First-principles data

Calculations on Au_C in 4H-silicon carbide (space group P6_3mc, No. 186) (on the 2b site with 4 Si neighbours at a mean 1.88 Å, with the pure elements as reservoirs) with HSE06 (remark: not checked against measurements) yield a midgap formation energy of 6.97 eV, a most stable charge state with the Fermi level at midgap of 2 e, an E_f(q = +3, EF = E_VBM) of 2.75 eV, an E_f(q = +2, EF = E_VBM) of 3.83 eV, an E_f(q = +1, EF = E_VBM) of 5.40 eV and an E_f(q = 0, EF = E_VBM) of 7.67 eV.